* trigonal SiBi4Te7 in P-3m1, +1.5% (0001) biaxial strain: r2SCAN+rVV10 E_strain 3.229 meV/atom, mean biaxial stress (tension positive) 1.031 GPa
* cubic KVCl6 in F-43m, +2% uniaxial deformation along [111], cell otherwise fixed: PBEsol E_strain 0.214 meV/atom, σ (uniaxial, tension positive) 0.268 GPa
* Hf3Zr3PtSb2 in P-62m, +2% biaxial strain in the (0001) plane: HSE06 (remark: doubtful) E_strain 13.14 meV/atom
* monoclinic Pt5Cu7 in Cm, under biaxial strain of +3% in the (001) plane, other dimensions fixed: CHGNet 0.3.0 (machine-learned potential) E_strain 25.53 meV/atom, mean biaxial stress (tension positive) 9.200 GPa
* 87R-SiC in R3m, under biaxial strain of +2.4% in the (0001) plane, other dimensions fixed: r²SCAN E_strain 22.20 meV/atom, mean biaxial stress (tension positive) 13.61 GPa
* SnGeBi4Se8, freestanding sheet, under an in-plane biaxial strain of +4%: r2SCAN+D3(BJ) E_strain 20.36 meV/atom, average in-plane stress (tensile positive) 3.886 N/m
* orthorhombic In2W3O12 in Pbcn, -1.5% (001) biaxial strain: r²SCAN E_strain 1.718 meV/atom, mean biaxial stress (tension positive) -0.988 GPa
* hexagonal LaFCl2 in P6_3/mmc, +1.6% (0001) biaxial strain: SevenNet-l3i5+D3(BJ) (machine-learned potential) E_strain 5.526 meV/atom, mean biaxial stress (tension positive) 2.245 GPa
* ScZr2In3 in Cmmm, -2.4% biaxial strain in the (010) plane: MACE-MPA-0 (machine-learned potential) E_strain 10.76 meV/atom, mean biaxial stress (tension positive) -3.353 GPa
* Hf3GeN in Cmcm, -0.8% biaxial strain in the (100) plane: PET-MAD-S 1.6 (machine-learned potential) E_strain 2.095 meV/atom, mean biaxial stress (tension positive) -2.699 GPa
* orthorhombic CaPb2Te3 in Immm, +1% uniaxial deformation along [010], cell otherwise fixed: PET-OMat-S (machine-learned potential) E_strain 0.985 meV/atom, σ (uniaxial, tension positive) 0.886 GPa
* triclinic C4H20Cl6Ir2O6 in P-1, +1.6% (001) biaxial strain: rVV10 E_strain 0.511 meV/atom, mean biaxial stress (tension positive) 0.423 GPa
* trigonal Sn3Ge2Si in P3m1, +0.75% (0001) biaxial strain: MACE-MPA-0 (machine-learned potential) E_strain 0.801 meV/atom, mean biaxial stress (tension positive) 0.586 GPa
* monoclinic Ru3Pt2Ag in Cm, -0.5% (001) biaxial strain: PET-OMAD-S (machine-learned potential) E_strain 1.055 meV/atom, mean biaxial stress (tension positive) -2.400 GPa
* antiperovskite Ca3SnO in Pm-3m, [111] axis strained uniaxially by +0.75%: WC E_strain 0.487 meV/atom, σ (uniaxial, tension positive) 0.952 GPa
* triclinic CH3N3O2Se in P-1, +0.8% (010) biaxial strain: r2SCAN+D3(BJ) E_strain 0.101 meV/atom, mean biaxial stress (tension positive) 0.187 GPa
* TiPt8 in I4/mmm, -2% uniaxial strain along [110]: PET-MAD-S 1.6 (machine-learned potential) E_strain 3.876 meV/atom, σ (uniaxial, tension positive) -4.004 GPa
* trirutile WV2O6, [100] axis strained uniaxially by +1.5%: PET-OMat-S (machine-learned potential) E_strain 1.137 meV/atom, σ (uniaxial, tension positive) 2.181 GPa
* orthorhombic LiAgAl2Sn2Se8 in Imm2, [001] axis strained uniaxially by +0.5%: PBEsol E_strain 0.058 meV/atom, σ (uniaxial, tension positive) 0.174 GPa
* monoclinic Co5Pd2Ni5 in C2/m, under biaxial strain of -3% in the (010) plane, other dimensions fixed: EAM (force field) E_strain 26.62 meV/atom, mean biaxial stress (tension positive) -13.19 GPa
* CuBC4N4 in P-43m, -2% biaxial strain in the (110) plane: r²SCAN E_strain 1.862 meV/atom, mean biaxial stress (tension positive) -0.840 GPa
* orthorhombic WV3O8 in Cmmm, +1% (001) biaxial strain: PET-OMat-S (machine-learned potential) E_strain 1.788 meV/atom, mean biaxial stress (tension positive) 2.667 GPa
* chalcopyrite CuInSe2 in I-42d, applied [001]–[100] shear of +5.4%: GAM E_strain 6.928 meV/atom, shear stress component 1.509 GPa
* monoclinic La2Zr2O7 in C2/m, -3% (001) biaxial strain: SevenNet-l3i5 (machine-learned potential) E_strain 15.45 meV/atom, mean biaxial stress (tension positive) -4.441 GPa
* orthorhombic Ti5Al in Cmmm, +1.6% (001) biaxial strain: r²SCAN E_strain 3.136 meV/atom, mean biaxial stress (tension positive) 2.162 GPa
* rhombohedral Fe3Si2 in R-3m, -2.25% (0001) biaxial strain: r²SCAN (remark: doubtful) E_strain 19.01 meV/atom, mean biaxial stress (tension positive) -10.62 GPa
* hexagonal Co3N, -0.8% (10-10) biaxial strain: r²SCAN (remark: doubtful) E_strain 1.416 meV/atom, mean biaxial stress (tension positive) -2.977 GPa
* rhombohedral Rh2RuAl4 in R3m, +1% (0001) biaxial strain: r²SCAN E_strain 2.812 meV/atom, mean biaxial stress (tension positive) 3.092 GPa
* orthorhombic Ir2Rh4Al3Ga3 in Pmmm, [100] axis strained uniaxially by +2.4%: HSE12 E_strain 6.430 meV/atom, σ (uniaxial, tension positive) 4.996 GPa
* hexagonal SrGa2 in P6/mmm, [1-100] axis strained uniaxially by +4.5%: LAK (remark: doubtful) E_strain 17.77 meV/atom
* BN in F-43m, +2% biaxial strain in the (111) plane, other dimensions held: LDA E_strain 15.34 meV/atom, mean biaxial stress (tension positive) 20.24 GPa
* elpasolite Cs2NaYBr6, +1.6% (001) biaxial strain: PET-OMat-S (machine-learned potential) E_strain 1.759 meV/atom, mean biaxial stress (tension positive) 0.440 GPa